DFT results

We ran PET-OMat-S (machine-learned potential) on intermetallic Co2NiAl3 [C2/m, #12] (biaxial ε_∥ = -1.5%, (001) plane) and found that its cell volume per atom is 12 Å³/atom.
When Rb2YScSe4 [P2/m] is calculated with AM05, the cell volume per atom is 29 Å³/atom.
We ran DFT-LDA on intermetallic WMo3 [Cmmm, #65] and found that its cell volume per atom is 15 Å³/atom.
When BaBS3 [P1] is calculated with GGA-PBEsol, the cell volume per atom is 25 Å³/atom.